Relaxed structures from a DFT study of Se on Si's site at the 90° Shockley partial in Si (Fd-3m)

They can include metastable forms and reference structures, such as a clean host or a free molecule. Learned potentials proposed many of the starting structures, and made any amorphous part.

The defect in the dipole's cell (SeSi575), relaxed in r2SCAN:
576
Lattice="18.8602 -18.9094 0.0129 21.0645 18.9094 -0.0214 0 0 15.3992" pbc="T T T"
Si 19.638 -16.151 0.033
Si 21.826 -15.353 0.028
Si 15.069 -12.994 0.026
Si 21.734 -12.997 0.018
Si 17.291 -12.202 0.024
Si 23.918 -12.173 0.012
Si 10.551 -9.867 0.022
Si 17.263 -9.835 0.017
Si 23.887 -9.835 0.005
Si 19.489 -9.051 0.012
Si 19.522 -6.689 0.009
Si 28.303 -6 0.001
Si 8.258 -5.886 0.016
Si 15.072 -5.893 0.006
Si 21.75 -5.9 0.003
Si 8.183 -3.513 0.005
Si 15.171 -3.527 0.004
Si 21.863 -3.54 0.001
Si 30.508 -2.968 0.035
Si 3.673 -2.76 0.03
Si 17.446 -2.753 0.001
Si 17.75 -0.403 0.009
Si 20.27 2.75 0.002
Si 34 2.727 0.039
Si 7.342 2.789 0.005
Si 13.748 2.896 0.014
Si 22.523 3.54 0.002
Si 36.219 3.549 0.019
Si 15.957 3.609 0.003
Si 29.388 5.779 0.023
Si 16.016 5.945 0.005
Si 22.624 5.899 0.002
Si 31.619 6.64 0.011
Si 18.226 6.718 0.001
Si 24.871 6.668 0.006
Si 24.896 9.037 0.005
Si 18.243 9.066 0.008
Si 13.839 9.84 0.018
Si 27.133 9.817 0.018
Si 20.453 9.854 0.001
Si 13.805 12.178 0.045
Si 20.414 12.21 0.006
Si 27.104 12.195 0.007
Si 15.986 12.993 0.019
Si 22.625 12.994 0.004
Si 22.527 15.353 0.008
Si 18.061 16.156 0.025
Si 34.747 -3.565 0.052
Si 3.343 -0.401 0.094
Si 36.548 -0.404 0.069
Si 1.076 0.396 0.053
Si 7.63 0.426 0.079
Si 34.25 0.359 0.123
Si 29.375 3.356 0.053
Si 13.352 0.614 0.261
Si 11.138 0.616 1.256
Si 11.72 -3.424 1.808
Si 10.582 2.867 1.76
Si 18.424 -12.985 1.947
Si 25.025 -12.962 1.924
Si 20.631 -12.197 1.941
Si 13.903 -9.847 1.937
Si 20.598 -9.841 1.934
Si 27.184 -9.821 1.901
Si 16.141 -9.052 1.944
Si 29.403 -9.097 1.92
Si 9.434 -9.045 1.948
Si 22.806 -9.043 1.932
Si 29.386 -6.778 1.923
Si 16.172 -6.678 1.942
Si 22.836 -6.692 1.927
Si 9.435 -6.639 1.935
Si 18.419 -5.901 1.935
Si 25.052 -5.913 1.916
Si 11.687 -5.824 1.873
Si 25.16 -3.56 1.912
Si 18.525 -3.538 1.936
Si 27.382 -2.789 1.932
Si 14.058 -2.699 1.907
Si 20.778 -2.748 1.922
Si 27.895 -0.467 1.89
Si 21.064 -0.397 1.909
Si 23.343 0.384 1.855
Si 37.688 0.41 1.941
Si 23.64 2.734 1.911
Si 4.076 2.759 1.942
Si 16.972 2.759 1.932
Si 25.941 3.472 1.908
Si 6.228 3.605 1.909
Si 19.199 3.55 1.927
Si 12.715 3.731 1.919
Si 32.746 5.837 1.941
Si 19.299 5.907 1.925
Si 26.001 5.851 1.916
Si 12.736 6.039 1.926
Si 14.949 6.748 1.928
Si 21.525 6.698 1.924
Si 8.343 6.765 1.86
Si 28.276 9.008 1.936
Si 14.947 9.077 1.936
Si 21.555 9.059 1.927
Si 23.781 9.842 1.926
Si 17.145 9.862 1.929
Si 17.102 12.208 1.934
Si 23.752 12.208 1.93
Si 19.297 12.998 1.93
Si 25.977 13.004 1.931
Si 19.193 15.35 1.933
Si 21.383 16.145 1.929
Si 21.063 18.503 1.938
Si 16.321 -16.137 1.961
Si 18.523 -15.342 1.957
Si 13.916 -12.233 1.952
Si 31.555 -5.946 1.978
Si 4.83 -3.538 1.957
Si 7.054 -2.708 1.962
Si 33.655 -2.739 1.982
Si 14.533 -0.371 2.007
Si 33.021 -0.44 2.05
Si 4.475 0.411 2.013
Si 16.751 0.404 1.954
Si 30.515 2.575 2.013
Si 32.784 3.442 1.96
Si 28.268 6.6 1.952
Si 31.516 -3.595 2.052
Si 6.789 -0.342 2.114
Si 30.424 0.199 2.389
Si 11.235 -0.342 3.465
Si 26.627 0.33 3.71
Si 9.471 3.681 3.696
Si 26.088 -9.073 3.835
Si 26.091 -6.746 3.843
Si 12.793 -6.628 3.829
Si 21.751 -5.9 3.849
Si 21.861 -3.545 3.84
Si 24.092 -2.76 3.828
Si 10.658 -2.648 3.756
Si 24.373 -0.412 3.786
Si 34.351 0.384 3.812
Si 13.689 2.784 3.824
Si 20.28 2.751 3.846
Si 22.534 3.539 3.832
Si 22.634 5.903 3.841
Si 9.452 6.006 3.762
Si 18.208 6.696 3.848
Si 24.884 6.676 3.835
Si 11.645 6.773 3.847
Si 18.233 9.048 3.847
Si 24.913 9.053 3.844
Si 27.154 9.849 3.85
Si 27.147 12.244 3.848
Si 19.646 -16.145 3.882
Si 21.833 -15.344 3.878
Si 15.081 -12.991 3.873
Si 21.735 -12.993 3.867
Si 17.301 -12.201 3.872
Si 23.927 -12.197 3.858
Si 10.549 -9.867 3.872
Si 23.89 -9.854 3.853
Si 17.27 -9.838 3.864
Si 19.494 -9.053 3.86
Si 12.779 -9.027 3.854
Si 19.526 -6.694 3.855
Si 28.305 -6.047 3.85
Si 15.056 -5.866 3.865
Si 8.321 -5.806 3.868
Si 28.321 -3.742 3.851
Si 34.779 -3.57 3.875
Si 15.129 -3.49 3.868
Si 8.308 -3.39 3.859
Si 3.649 -2.768 3.873
Si 17.424 -2.739 3.861
Si 3.325 -0.407 3.881
Si 17.727 -0.39 3.914
Si 36.62 -0.399 3.85
Si 1.089 0.403 3.863
Si 13.434 0.426 3.899
Si 19.998 0.4 3.858
Si 27.028 2.666 3.855
Si 34.02 2.739 3.873
Si 7.297 2.891 3.86
Si 29.375 3.351 3.943
Si 15.905 3.558 3.851
Si 36.234 3.557 3.864
Si 29.381 5.775 3.897
Si 15.994 5.911 3.85
Si 31.615 6.64 3.867
Si 11.637 9.093 3.851
Si 13.845 9.846 3.856
Si 20.443 9.842 3.851
Si 13.818 12.179 3.87
Si 20.406 12.199 3.852
Si 16 12.991 3.857
Si 22.615 12.985 3.852
Si 22.511 15.343 3.852
Si 18.089 16.154 3.856
Si 30.442 -2.861 4.033
Si 7.703 0.6 4.129
Si 29.971 -0.614 4.617
Si 9.907 0.605 5.129
Si 27.726 -0.606 5.525
Si 10.448 2.85 5.629
Si 11.709 -3.432 5.742
Si 23.33 0.399 5.723
Si 8.358 6.745 5.712
Si 16.315 -16.145 5.813
Si 18.52 -15.35 5.81
Si 18.421 -12.991 5.8
Si 25.024 -12.947 5.797
Si 13.948 -12.197 5.796
Si 20.628 -12.204 5.794
Si 13.919 -9.823 5.778
Si 20.591 -9.848 5.788
Si 27.195 -9.831 5.755
Si 22.798 -9.057 5.778
Si 29.401 -9.068 5.787
Si 9.429 -9.046 5.795
Si 16.154 -9.042 5.786
Si 16.183 -6.675 5.779
Si 22.819 -6.71 5.776
Si 29.4 -6.747 5.793
Si 9.432 -6.645 5.792
Si 31.603 -5.999 5.829
Si 18.427 -5.901 5.778
Si 25.03 -5.939 5.767
Si 11.68 -5.829 5.767
Si 4.815 -3.556 5.787
Si 25.095 -3.603 5.765
Si 18.536 -3.542 5.772
Si 27.305 -2.888 5.754
Si 33.712 -2.779 5.809
Si 7.024 -2.711 5.776
Si 14.019 -2.693 5.817
Si 20.788 -2.747 5.765
Si 21.082 -0.398 5.764
Si 33.475 -0.411 5.799
Si 4.314 0.405 5.832
Si 16.594 0.411 5.839
Si 37.726 0.407 5.767
Si 23.617 2.749 5.761
Si 4.08 2.771 5.791
Si 16.959 2.754 5.777
Si 19.195 3.544 5.768
Si 25.896 3.513 5.751
Si 32.871 3.522 5.813
Si 6.237 3.627 5.804
Si 12.662 3.583 5.752
Si 12.706 5.928 5.756
Si 19.297 5.903 5.771
Si 25.982 5.881 5.766
Si 32.791 5.892 5.791
Si 28.242 6.643 5.786
Si 14.915 6.706 5.771
Si 21.527 6.689 5.767
Si 14.931 9.05 5.777
Si 21.554 9.05 5.772
Si 28.264 9.035 5.778
Si 17.139 9.831 5.771
Si 23.782 9.83 5.77
Si 17.107 12.176 5.768
Si 23.748 12.196 5.772
Si 19.299 12.991 5.777
Si 25.97 12.988 5.772
Si 19.205 15.347 5.778
Si 21.396 16.146 5.78
Si 21.118 18.512 5.78
Si 31.59 -3.679 5.877
Si 6.524 -0.376 5.888
Si 14.271 -0.332 5.944
Si 30.658 2.667 5.893
Si 31.297 0.374 6.223
Si 9.809 -0.374 7.316
Si 26.736 0.337 7.497
Si 10.405 -2.682 7.601
Si 24.431 -0.407 7.613
Si 9.466 3.671 7.588
Si 9.443 5.994 7.639
Si 19.649 -16.148 7.735
Si 21.835 -15.347 7.729
Si 15.077 -12.99 7.727
Si 21.742 -12.99 7.719
Si 17.298 -12.197 7.726
Si 23.926 -12.162 7.713
Si 10.55 -9.86 7.723
Si 17.265 -9.833 7.717
Si 23.9 -9.821 7.705
Si 12.786 -9.047 7.704
Si 19.489 -9.049 7.712
Si 26.107 -9.041 7.679
Si 12.815 -6.662 7.679
Si 19.519 -6.689 7.708
Si 26.126 -6.701 7.689
Si 8.255 -5.884 7.715
Si 15.071 -5.892 7.706
Si 21.745 -5.9 7.7
Si 28.339 -5.936 7.709
Si 28.387 -3.591 7.711
Si 34.812 -3.63 7.702
Si 8.18 -3.511 7.705
Si 15.171 -3.525 7.702
Si 21.849 -3.541 7.697
Si 3.677 -2.763 7.729
Si 17.446 -2.751 7.698
Si 24.082 -2.751 7.682
Si 17.751 -0.401 7.703
Si 36.738 -0.407 7.715
Si 19.994 0.402 7.676
Si 34.531 0.373 7.703
Si 27.024 2.693 7.652
Si 34.028 2.711 7.74
Si 7.34 2.787 7.706
Si 20.268 2.753 7.696
Si 13.749 2.894 7.713
Si 29.333 3.441 7.723
Si 22.521 3.541 7.689
Si 15.958 3.611 7.699
Si 36.235 3.556 7.726
Si 29.364 5.833 7.71
Si 16.017 5.948 7.698
Si 22.622 5.901 7.696
Si 31.611 6.65 7.708
Si 11.648 6.735 7.677
Si 18.228 6.717 7.697
Si 24.869 6.671 7.696
Si 24.893 9.039 7.701
Si 11.645 9.056 7.682
Si 18.245 9.065 7.7
Si 13.851 9.818 7.712
Si 20.455 9.849 7.699
Si 27.13 9.818 7.708
Si 13.831 12.147 7.737
Si 20.417 12.205 7.701
Si 27.101 12.197 7.703
Si 16.02 12.944 7.696
Si 22.628 12.991 7.702
Si 22.532 15.35 7.704
Si 18.108 16.137 7.709
Si 30.601 -2.856 7.827
Si 3.356 -0.402 7.798
Si 1.099 0.399 7.76
Si 7.622 0.424 7.781
Si 13.354 0.613 7.961
Si 31.167 -0.624 8.358
Si 11.139 0.614 8.955
Si 33.334 -0.607 9.447
Si 11.721 -3.422 9.508
Si 27.556 -0.428 9.523
Si 23.315 0.393 9.549
Si 10.583 2.865 9.46
Si 18.427 -12.986 9.647
Si 25.024 -12.964 9.624
Si 13.899 -12.251 9.647
Si 20.633 -12.197 9.641
Si 13.894 -9.859 9.636
Si 20.598 -9.841 9.633
Si 27.184 -9.827 9.6
Si 16.133 -9.059 9.643
Si 29.403 -9.106 9.615
Si 9.43 -9.038 9.648
Si 22.805 -9.043 9.631
Si 29.396 -6.788 9.616
Si 16.166 -6.683 9.642
Si 22.83 -6.693 9.624
Si 9.434 -6.635 9.635
Si 18.413 -5.904 9.634
Si 25.044 -5.912 9.612
Si 11.687 -5.821 9.573
Si 25.13 -3.56 9.608
Si 18.518 -3.54 9.634
Si 33.749 -2.9 9.645
Si 27.344 -2.79 9.626
Si 14.061 -2.697 9.607
Si 20.768 -2.748 9.62
Si 21.047 -0.396 9.604
Si 23.622 2.741 9.608
Si 4.075 2.757 9.645
Si 16.974 2.762 9.63
Si 32.735 3.387 9.642
Si 25.915 3.489 9.602
Si 6.227 3.603 9.611
Si 19.202 3.552 9.628
Si 12.717 3.728 9.618
Si 32.722 5.803 9.629
Si 19.299 5.91 9.627
Si 25.99 5.866 9.615
Si 12.739 6.034 9.624
Si 28.25 6.631 9.649
Si 14.953 6.738 9.628
Si 21.527 6.696 9.625
Si 8.342 6.761 9.559
Si 28.267 9.028 9.636
Si 14.956 9.064 9.636
Si 21.553 9.058 9.629
Si 17.153 9.85 9.63
Si 23.781 9.84 9.628
Si 17.116 12.192 9.634
Si 23.749 12.206 9.633
Si 19.308 12.988 9.632
Si 25.976 13 9.633
Si 19.211 15.338 9.632
Si 21.396 16.142 9.631
Si 16.333 -16.142 9.662
Si 18.532 -15.342 9.659
Si 31.592 -6.035 9.695
Si 31.584 -3.718 9.738
Si 4.826 -3.541 9.661
Si 7.05 -2.709 9.665
Si 14.539 -0.37 9.707
Si 4.466 0.408 9.727
Si 16.76 0.406 9.654
Si 37.729 0.409 9.656
Si 30.377 2.658 9.7
Si 21.091 18.502 9.653
Si 6.783 -0.343 9.82
Si 29.741 0.361 9.862
Si 11.238 -0.341 11.165
Si 34.287 0.345 11.444
Si 9.471 3.678 11.395
Si 26.084 -9.078 11.531
Si 26.081 -6.752 11.536
Si 12.793 -6.629 11.528
Si 28.295 -6.056 11.531
Si 21.741 -5.905 11.547
Si 28.313 -3.751 11.528
Si 21.844 -3.55 11.54
Si 24.068 -2.76 11.529
Si 10.659 -2.648 11.457
Si 24.292 -0.405 11.509
Si 36.58 -0.412 11.521
Si 26.51 0.361 11.453
Si 33.994 2.71 11.543
Si 13.691 2.784 11.525
Si 22.535 3.537 11.543
Si 22.634 5.902 11.547
Si 9.452 6.002 11.46
Si 24.884 6.674 11.546
Si 11.645 6.765 11.545
Si 11.639 9.083 11.546
Si 24.912 9.052 11.55
Si 19.644 -16.15 11.588
Si 21.83 -15.347 11.581
Si 15.067 -13.008 11.567
Si 21.732 -12.996 11.568
Si 17.29 -12.212 11.569
Si 23.924 -12.2 11.558
Si 10.548 -9.869 11.567
Si 23.885 -9.857 11.552
Si 17.263 -9.847 11.562
Si 19.487 -9.06 11.558
Si 12.777 -9.029 11.552
Si 19.518 -6.7 11.553
Si 15.055 -5.867 11.565
Si 8.32 -5.805 11.57
Si 34.817 -3.615 11.592
Si 15.131 -3.489 11.569
Si 8.308 -3.39 11.561
Si 30.449 -2.894 11.631
Si 3.645 -2.771 11.58
Si 17.425 -2.739 11.563
Si 3.312 -0.411 11.601
Si 17.733 -0.389 11.619
Si 1.067 0.397 11.598
Si 13.438 0.426 11.599
Si 20.008 0.399 11.57
Si 26.982 2.69 11.561
Si 20.281 2.752 11.551
Si 7.297 2.888 11.561
Si 29.313 3.427 11.646
Si 36.216 3.537 11.551
Si 15.908 3.557 11.553
Si 29.356 5.823 11.602
Si 15.996 5.91 11.556
Si 31.608 6.637 11.559
Si 18.209 6.698 11.554
Si 18.232 9.052 11.56
Si 13.856 9.808 11.567
Si 20.443 9.842 11.557
Si 27.153 9.848 11.56
Si 13.84 12.129 11.588
Si 20.403 12.199 11.563
Si 27.146 12.244 11.554
Si 16.016 12.955 11.569
Si 22.613 12.984 11.558
Si 22.506 15.342 11.563
Si 18.106 16.147 11.555
Si 7.705 0.598 11.831
Si 29.847 -0.64 11.972
Si 9.91 0.605 12.828
Si 27.713 -0.608 13.196
Si 10.449 2.85 13.329
Si 11.71 -3.433 13.442
Si 27.294 -2.897 13.43
Si 8.356 6.741 13.409
Si 16.29 -16.154 13.509
Si 18.502 -15.361 13.507
Si 18.409 -13.001 13.498
Si 25.022 -12.95 13.496
Si 13.94 -12.207 13.491
Si 20.619 -12.211 13.493
Si 20.585 -9.854 13.486
Si 13.915 -9.83 13.475
Si 27.19 -9.837 13.45
Si 22.792 -9.063 13.476
Si 29.397 -9.078 13.479
Si 9.43 -9.05 13.495
Si 16.151 -9.047 13.485
Si 29.385 -6.759 13.477
Si 16.182 -6.679 13.479
Si 22.811 -6.714 13.473
Si 9.433 -6.648 13.491
Si 31.589 -6.012 13.512
Si 18.427 -5.903 13.479
Si 25.02 -5.944 13.46
Si 11.681 -5.831 13.467
Si 31.573 -3.687 13.504
Si 4.814 -3.557 13.491
Si 25.084 -3.604 13.456
Si 18.537 -3.543 13.476
Si 33.699 -2.797 13.493
Si 7.024 -2.712 13.478
Si 14.02 -2.693 13.518
Si 20.789 -2.749 13.473
Si 21.086 -0.4 13.489
Si 33.44 -0.442 13.474
Si 4.317 0.404 13.537
Si 16.597 0.41 13.542
Si 23.334 0.396 13.477
Si 31.254 0.355 13.451
Si 37.601 0.386 13.502
Si 23.616 2.746 13.477
Si 30.632 2.67 13.531
Si 4.079 2.769 13.492
Si 16.961 2.753 13.481
Si 19.196 3.542 13.473
Si 25.896 3.506 13.485
Si 32.858 3.509 13.493
Si 6.237 3.625 13.504
Si 12.662 3.584 13.452
Si 12.705 5.929 13.458
Si 19.298 5.903 13.476
Si 25.984 5.876 13.481
Si 32.782 5.883 13.48
Si 28.243 6.639 13.516
Si 14.916 6.701 13.481
Si 21.528 6.688 13.473
Si 14.933 9.042 13.496
Si 21.554 9.049 13.477
Si 28.264 9.032 13.493
Si 17.134 9.839 13.488
Si 23.782 9.829 13.476
Si 17.098 12.188 13.501
Si 23.747 12.196 13.477
Si 19.29 12.999 13.488
Si 25.97 12.987 13.478
Si 19.188 15.358 13.498
Si 21.382 16.148 13.492
Si 21.04 18.507 13.502
Si 6.526 -0.377 13.592
Si 14.272 -0.332 13.645
Si 9.814 -0.374 15.014
Si 10.407 -2.683 15.3
Se 30.275 -0.621 15.334
Si 24.503 -0.413 15.348
Si 26.859 0.285 15.279
Si 9.467 3.674 15.288
Si 9.442 5.997 15.338
Si 12.787 -9.051 15.403
Si 26.092 -9.064 15.376
Si 12.815 -6.665 15.377
Si 26.094 -6.733 15.385
Si 28.311 -3.676 15.389
Si 24.101 -2.75 15.391
Si 19.992 0.399 15.39
Si 27.053 2.652 15.368
Si 11.646 6.74 15.377
Si 11.639 9.063 15.382
